Computed values

| Formula | Space group | System | Method | Minimum optical phonon frequency ω_min at the Γ point (imaginary modes negative) [cm^-1] |
|---|---|---|---|---|
| Cr2HfN3 | I4/mmm, #139 | - | PET-OMat-S (machine-learned potential) | 58.75 |
| Ti4S5TeSe2 | Cm | - | PET-OMat-S (machine-learned potential) | 74.76 |
| Cu2O | Pn-3m | +3% uniaxial strain along [111], other dimensions held | PET-OMat-S (machine-learned potential) | 57.45 |
| BeCdSSe | P3m1, #156 | - | PBE | 74.97 |